{"compound": "InP", "system": "point defect Ag_In, q = -2, defect density 1×10²⁰ cm⁻³, without phonon-carrier scattering", "method": "HSE06 (partly with r2SCAN force constants) + T-matrix and Boltzmann transport", "remark": "the same calculation in r2SCAN missed its lab check on dopants that give free carriers; the defect's scattering is probably a little low; the change in the bonds probably reaches beyond the atoms calculated", "reduction of the lattice thermal conductivity at 300 K [%]": 53, "added thermal resistivity at 300 K [m K/kW]": 16}
{"compound": "gas-phase reaction Hf(N(CH3)2)4 + cyclo[NHSiH2NHSiH2] → Hf(cyclo[NSiH2NHSiH2])(N(CH3)2)3 + HN(CH3)2", "system": "second reactant: a molecular model of a silazane ring of two Si; surface modeled: silicon nitride", "method": "ωB97M-V//ωB97X-D3(BJ)", "Eckart tunneling factor at the highest transition state (100 °C)": 1, "Eckart tunneling factor at the highest transition state (200 °C)": 1, "Eckart tunneling factor at the highest transition state (300 °C)": 1, "Eckart tunneling factor at the highest transition state (400 °C)": 1}
{"compound": "pristine Ir(111)", "system": "surface Ir atom (bonded to 9 Ir, and to N of the adsorbate; 0.1 Å above the adsorbate-free surface's top heavy atom; one of 2 alike) beside the adsorbed product of the step NH3 → NH2* + H* (NH3 dissociates at a bond to H), surface coverage 0.98 nm⁻²", "method": "r2SCAN ΔSCF on r2SCAN+rVV10 geometries", "remark": "the product may have lower forms", "core-level Ir 4f7/2 binding energy (from the Fermi level, calibrated to one measured line) [eV]": 60.63, "core-level Ir 4f7/2 binding-energy shift (relative to the substrate's own line) [eV]": -0.18, "initial-state part of the Ir 4f7/2 shift (relative to the substrate's own line) [eV]": -0.25, "final-state (screening) part of the Ir 4f7/2 shift (relative to the substrate's own line) [eV]": 0.07}
{"compound": "surface reaction cyclo[C(CH2)CHCHCHCH](ads) → cyclo[C(CH)CHCHCHCH](ads) + H(ads) on Ru(0001)", "method": "rev-vdW-DF2", "C-H distance in the transition state (breaking bond) [Å]": 1.62, "magnitude of the transition state's imaginary frequency (rigid slab) [cm-1]": 819, "net Bader charge on the adsorbate in the transition state [e]": -0.62, "zero-point correction to the forward barrier [eV]": -0.17}
{"compound": "diffusion of the Al interstitial or interstitialcy along the Σ5 (310)[001] symmetric tilt grain boundary in diamond-cubic Si", "system": "defect charge state +1", "method": "r²SCAN", "remark": "not checked against measurements; no finite-size charge correction", "migration barrier (along [001]) [eV]": 0.50}
{"compound": "W(110)/m-HfO2(010)/W(110) stack with 5.6 extra O atoms per nm²", "system": "O atom (bonded to 2 Hf at 1.99 Å with an angle of 109°; 2.0 Å from the defect's centre; 1.8 Å into the monoclinic HfO2(010) from the electrode's outer plane) at a W vacancy (in the electrode's outer plane) in a stack", "method": "r2SCAN ΔSCF", "remark": "atoms' shifts narrowly missed their lab check; one small model of the interface", "core-level O 1s binding-energy shift (relative to the same atom without the defect) [eV]": -0.59}
{"compound": "adsorbed C6H6 on the (110) surface of molybdenum", "system": "1.75 nm² surface supercell", "method": "r2SCAN+rVV10//rev-vdW-DF2", "remark": "not checked against measurements; at best metastable in rev-vdW-DF2; a forced packing, past saturation", "mean adsorption energy per adsorbate (negative if bound) (3.4 per nm²) [eV]": -1.63}
{"compound": "HfO2 in the polar orthorhombic Pca2_1 structure with La replacing 6.25% and Ce replacing 3.12% of the cations, charge-balanced by vacancies on 1.56% of the O sites", "system": "stress-free, Hf29La2CeO63 SQS supercell, one configuration", "method": "r2SCAN+rVV10", "remark": "not checked against measurements", "mean optical permittivity": 4.79}
{"compound": "amorphous In-Ga-Zn oxide (In:Ga:Zn = 1:3:2)", "system": "O atom (bonded to 2 Ga and 1 Zn at 1.83 to 2.02 Å) (the higher in coupling of 2 such), defect-free, quenched sample 5", "method": "HSE06 on r2SCAN geometries", "remark": "such values missed their lab check; a learned potential made the glass", "quadrupole coupling C_Q of ¹⁷O [MHz]": 6.25}
{"compound": "aqueous half-reaction [Sn(H2O)6]⁴⁺ + 2 e⁻ ⇌ [Sn(H2O)5]²⁺ + H2O", "method": "ωB97M-V/SMD//B3LYP-D4 with 12 explicit outer waters plus a DLPNO-CCSD(T) correction found without them", "remark": "the method's mean absolute error on like measurements is 0.09 V", "standard reduction potential vs SHE [V]": 0.43}
{"compound": "HfCp2Me2 adsorbed on amorphous HfO2 with 6.7 OH per nm²", "system": "coverage 0.84 per nm², intact", "method": "rev-vdW-DF2//r2SCAN+rVV10", "remark": "not checked against measurements; one small patch, and a learned potential made the glass", "adsorption energy (negative if bound) [eV]": -1.01}
{"compound": "gas-phase dissociative ionization e⁻ + ZrMeCl3 → ZrMeCl2⁺ + Cl + 2 e⁻", "method": "CCSD(T)//ωB97X-D3(BJ)", "remark": "not checked against measurements", "thermochemical threshold energy at 0 K [eV]": 12.46}
{"compound": "bare a-InGaZnO4 surface", "system": "C atom (bonded to F and 2 C, and to Zn of the surface) of intact adsorbed hexafluorobutadiene, surface coverage 0.86 nm⁻²", "method": "r2SCAN+rVV10", "remark": "one small patch, and a learned potential made the glass; a bond of the surface opens", "bond length C-F [Å]": 1.48, "shortest bond length C-C [Å]": 1.51, "longest bond length C-C [Å]": 1.52, "bond length C-Zn (to the surface) [Å]": 1.99, "height above the adsorbate-free surface's top heavy atom [Å]": -1.1}
{"compound": "gas-phase protolysis Mo(CH2CHCH2)Cp(CO)2 + HCl → MoCpCl(CO)2 + CH3CHCH2", "method": "transition-state theory with Eckart tunneling on PW6B95-D3(BJ)//ωB97X-D3(BJ)", "remark": "the same calculation in ωB97M-V missed its lab check on rates", "log10 of the rate constant in cm³ molecule⁻¹ s⁻¹ (100 °C, high-pressure limit)": -26.0, "log10 of the rate constant in cm³ molecule⁻¹ s⁻¹ (200 °C, high-pressure limit)": -23.3, "log10 of the rate constant in cm³ molecule⁻¹ s⁻¹ (300 °C, high-pressure limit)": -21.5, "log10 of the rate constant in cm³ molecule⁻¹ s⁻¹ (400 °C, high-pressure limit)": -20.3}
{"compound": "Rh", "space_group": "Fm-3m", "system": "point defect N_i, in equilibrium with NH3 and H2 at 1 bar each, compound phases excluded", "method": "r2SCAN+rVV10 on rescaled r2SCAN geometries", "remark": "the same calculation in r2SCAN missed its lab check on heats of solution", "log10 of the solubility in N atoms per host atom (100 °C)": -30.1, "log10 of the solubility in N atoms per host atom (400 °C)": -16.1, "log10 of the solubility in N atoms per host atom (800 °C)": -9.4}
{"compound": "a free-standing (111) film of 5 cation layers cut from cubic P-43m ZrO2", "system": "with 2 H2O taken up on each face per 45 Å² cell", "method": "one-shot HSE06 on r2SCAN+rVV10 orbitals and geometries", "remark": "not checked against measurements", "energy of the crystal that it was cut from relative to the bulk monoclinic (P21/c) phase [meV per cation]": 126.6}
{"compound": "amorphous WO3 with 4.1 × 10¹⁴ OH/cm² (model of W native oxide)", "system": "reaction O-H* + HfCl4 → O-HfCl3* + HCl at a full inhibitor layer of acetic acid (bound by AcOH + OH* → C2H3O2* + H2O; 3.4 per nm²), less one molecule per cell,, 1.46 nm² surface unit cell", "method": "HSE06-D3(BJ)//r2SCAN+rVV10", "remark": "not checked against measurements; one patch of a glass that a learned potential made", "transition-state energy (relative to the separated reactants) [eV]": -0.47, "shift of the transition-state energy by the inhibitor (inhibited less uninhibited surface, each at its best site) [eV]": 0.39, "reaction energy (from the separated reactants to the adsorbed products) [eV]": -0.53}
{"compound": "α-quartz O2Si", "space_group": "P3221", "system": "point defect C_Si, charge -1, spin 1/2, about C1 symmetry, nucleus: C with 3 O at 1.33 to 1.36 Å, part of the defect and with the most spin", "method": "DD-PBE0 on HSE06 geometries", "remark": "this charge is never the stable one", "isotropic ¹³C hyperfine coupling a [MHz]": 447, "axial ¹³C hyperfine coupling b (A∥ = a + 2b) [MHz]": 74.6, "net spin on the atom (in its Voronoi cell) [electrons]": 0.687}
{"compound": "splitting of CHOH* into CH* and OH* on the Al3Ti(110) surface with aluminum as the outermost layer", "method": "harmonic transition-state theory on rev-vdW-DF2", "remark": "this method missed its lab check on barriers", "log10 of the forward rate constant in s⁻¹ (200 °C)": 13.0, "log10 of the forward rate constant in s⁻¹ (300 °C)": 13.0, "log10 of the forward rate constant in s⁻¹ (400 °C)": 13.0, "log10 of the backward rate constant in s⁻¹ (300 °C, per site at unit coverages)": -4.0}
{"compound": "surface reaction Al(CH3)F(a) → AlF(a) + CH3(a) over Al-terminated TiAl(110) (γ phase)", "method": "r2SCAN+rVV10//rev-vdW-DF2", "remark": "this method puts whole depositions too far uphill; the slab's lower magnetic state isn't used", "reaction energy (each species adsorbed separately) [eV]": 0.68}
{"compound": "loss of Cl⁺ from gas-phase WHCl3⁺ leaving neutral WHCl2", "method": "ωB97M-V//ωB97X-D3(BJ)", "remark": "not checked against measurements", "dissociation energy at 0 K [eV]": 8.94}
{"compound": "SiBr2Cl adsorbed on Si/Ti-terminated C54-TiSi2(131) (axes a < b < c)", "method": "RPBE//rev-vdW-DF2", "remark": "the same calculation in rev-vdW-DF2 missed its lab check", "formation energy (against HCl(g), SiH4(g), HBr(g) and H2(g)) [eV]": -3.30}
{"compound": "aqueous SiHF2-GeH3 + F⁻ reaction (Si–Ge cleavage, SiGe cluster model)", "system": "explicit solvation by 3 further H2O, 1 mol dm⁻³ etchant, associative mechanism as an alternative to the lowest route found", "method": "DLPNO-CCSD(T)/CBS//B3LYP-D4 plus ωB97M-V/SMD solvation", "remark": "this method missed its lab check; rough, as a constrained structure stands in for a saddle; ωB97M-V's barriers for Ge and SiGe are far above those from measured etch rates", "Gibbs energy barrier at 25 °C (largest rise from the reactants or any minimum reached first) [kJ/mol]": 49.3}
{"compound": "OH⁻-mediated Si–N bond scission in the SiCN model cluster Si(CH3)(OH)2-NHSiH3 in water", "system": "3 added explicit waters, c(etchant) = 1 mol/L, along the associative path", "method": "ωB97M-V/SMD//B3LYP-D4", "remark": "this method missed its lab check; ωB97M-V's Si-N barriers are far below those from measured etch rates", "Gibbs energy barrier at 25 °C (largest rise from the reactants or any minimum reached first) [kJ/mol]": 67.7, "log10 of the Eyring rate per bond in s⁻¹ (25 °C, 1 mol/L of etchant)": 0.9, "log10 of the second-order Eyring rate constant per bond in L mol⁻¹ s⁻¹ (25 °C, dilute limit)": 0.9}